When RuIrO₄ (Cmmm) (uniaxial strain ε = +3% along [010]) is calculated with optB88-vdW, the DOS within ~0.2 eV of E_F is 0.505 states/eV per atom, the energy relative to the unstrained structure is 12.13 meV/atom and the stress along the uniaxial loading direction (positive for tension) is 11.65 GPa. We ran r2SCAN+rVV10 on FeIr₈ (I4/mmm) ((001) in-plane biaxial strain of +3%) and found that its near-E_F spin polarization is 17.22 % and its maximum spin magnetic moment on a single atom is 3.198 Bohr magnetons.